Simulation summary

The etch step (*Si)(*SiH)2SiH + NH3(g) → (*SiH)2SiH(NH2) + *SiH (NH3 breaking the Si-Si back bond) on Si(110) with a single hydrogen atom chemisorbed on each first-layer silicon atom (in-plane cell area of 1.25 nm²) was studied in transition-state theory on HSE06-D3(BJ)//r²SCAN+rVV10 (remark: r2SCAN+rVV10 missed its lab check on barriers), where its log10 of the forward rate per vacant site (s⁻¹) from the gas at a reactant partial pressure of 1 Torr and 25 °C equals -14.7, its log10 of the forward rate per vacant site (s⁻¹) from the gas at a reactant partial pressure of 1 Torr and 250 °C equals -7.4, its log10 of the forward rate per vacant site (s⁻¹) from the gas at a reactant partial pressure of 1 Torr and 600 °C equals -3.4 and its log10 of the rate constant in s⁻¹ for reaction from the adsorbed state at 25 °C equals -9.1.